Computed values

[PBEsol ΔSCF on r²SCAN+rVV10 geometries] clean Cu2O(111) surface, surface Cu atom (bonded to O, and to O of the adsorbate; 0.6 Å below the adsorbate-free surface's top heavy atom) beside intact adsorbed acetylacetone (enol), surface coverage 0.81 nm⁻² (remark: its lab check passed, but had no case like this; another termination may be more stable; the surface is metastable, as it has a lower form; includes a rearrangement of the slab; less sure for a transition metal in a compound): Cu 2p3/2 CLS relative to the substrate component = 0.27 eV